According to DFT (PBEsol), SrMo2Si2C [P4/mmm] (remark: without LO-TO splitting) has a top zone-centre optical mode of 572 1/cm. At the DFT (PBEsol) level, ordered NiGa₀.₅Al₀.₅ [Fm3̄m, no. 225] (remark: without LO-TO splitting) shows a top zone-centre optical mode of 312 1/cm. According to PET-OMat-S (machine-learned potential), ordered InP₀.₁₂₅As₀.₇₅Sb₀.₁₂₅ [R3m, no. 160] (remark: without LO-TO splitting) has a top zone-centre optical mode of 290 1/cm. At the MACE-MPA-0 (machine-learned potential) level, YScIn2N4 [P4mm] (remark: without LO-TO splitting) shows a top zone-centre optical mode of 581 1/cm. According to r2SCAN meta-GGA, Al3Rh2 [P-3m1] (remark: without LO-TO splitting) has a top zone-centre optical mode of 348 1/cm. At the DFT (PBEsol) level, magnesium selenide [P4₂/mnm, no. 136] (at a pressure of 3 GPa) (remark: without LO-TO splitting) shows a top zone-centre optical mode of 330 1/cm. According to r2SCAN meta-GGA, ordered In₀.₈Al₀.₂P₀.₂Sb₀.₈ [R3m, no. 160] (remark: without LO-TO splitting) has a top zone-centre optical mode of 330 1/cm. According to BEEF-vdW, Ac1 Cl1 S1 [F4̄3m, no. 216] (remark: without LO-TO splitting) has a top zone-centre optical mode of 214 1/cm. According to DFT (PBEsol), Ba1 Bi2 In4 [C2/m, no. 12] (remark: without LO-TO splitting) has a top zone-centre optical mode of 127 1/cm. At the DFT (PBEsol) level, MoRu2Ag [P4/mmm] (remark: without LO-TO splitting) shows a top zone-centre optical mode of 219 1/cm. According to PET-OMat-S (machine-learned potential), La2Zn2GeSn [P-6m2] (remark: without LO-TO splitting) has a top zone-centre optical mode of 235 1/cm. According to DFT (PBEsol), C15 TaCo₂ (remark: without LO-TO splitting) has a top zone-centre optical mode of 376 1/cm. According to SevenNet-l3i5 (machine-learned potential), MnFeZn4 [P4/mmm] (remark: without LO-TO splitting) has a top zone-centre optical mode of 260 1/cm. According to PET-OMAD-S (machine-learned potential), ordered Ta₃ZnAl₀.₅In₁.₅ [I4mm, no. 107] (remark: without LO-TO splitting) has a top zone-centre optical mode of 268 1/cm. According to PET-OMat-S (machine-learned potential), Hf2SiO [P63/mmc] (+1.5% biaxial strain in the (0001) plane, other dimensions held) (remark: without LO-TO splitting) has a top zone-centre optical mode of 373 1/cm. According to MACE-MPA-0+D3(BJ) (machine-learned potential), ordered K₀.₅Na₀.₅AuS [Amm2, no. 38] (remark: without LO-TO splitting) has a top zone-centre optical mode of 333 1/cm.